First-principles data

## lithium arsenide (P6/mmm), neutral lithium monovacancy (2-fold site), 32-atom supercell, As-rich conditions
DFT (PBE) results
energy of formation: 1.23 eV

## MoW₂TaSe₈ (Pmm2), neutral native tungsten interstitial, 24-site supercell, all Δμ = 0 relative to the elemental phases
optB88-vdW results
remark: doubtful: it includes the strain energy of another functional's geometry
energy of formation: 3.15 eV

## theta-Al2Cu (I4/mcm), neutral Cu vacancy, 24-atom cell, Cu-rich
DFT (PBE) results
energy of formation: 1.04 eV

## AuPt (R-3m), neutral gold monovacancy, 32-atom supercell, Au-rich conditions
PET-OMAD-S (machine-learned potential) results
energy of formation: 0.68 eV

## TiC (P63/mmc), neutral Ti vacancy, 32-atom cell, C-rich
DFT (PBEsol) results
energy of formation: 7.47 eV

## barium zirconate (I4/mcm), neutral zirconium monovacancy, 30-site supercell, all Δμ = 0 relative to the elemental phases
SevenNet-0+D3(BJ) (machine-learned potential) results
energy of formation: 15.97 eV

## Hf2Ta3C5 (C2/m), neutral Ta vacancy (site 1 of 2), 30-atom cell, from the pure elements
DFT (PBEsol) results
energy of formation: 7.34 eV

## Zr₂SeTe₃ (P3m1), neutral tellurium monovacancy (site 3 of 3), 24-site supercell, all Δμ = 0 relative to the elemental phases
DFT-LDA results
remark: doubtful: it includes the strain energy of another functional's geometry
energy of formation: 1.23 eV

## SiGe (Pmma), neutral silicon antisite on the germanium site, 32-atom supercell, Ge-rich conditions
revPBE results
remark: doubtful: it includes the strain energy of another functional's geometry
energy of formation: -0.09 eV

## Zr₃Hf₂N₅ (C2/m), neutral hafnium monovacancy, 30-site supercell, all Δμ = 0 relative to the elemental phases
DFT (PBE) results
energy of formation: 2.18 eV

## Co₄GeSi₃ (R3), neutral cobalt monovacancy (next to 6 Co, 1 Ge and 6 Si), 32-site supercell, all Δμ = 0 relative to the elemental phases
DFT (PBE) results
remark: doubtful: it includes the strain energy of another functional's geometry
energy of formation: 1.18 eV

## Cu3Au-type Zn₃Ti, neutral titanium antisite on the zinc site, 32-atom supercell, Ti-rich conditions
PET-OMAD-S (machine-learned potential) results
energy of formation: 0.15 eV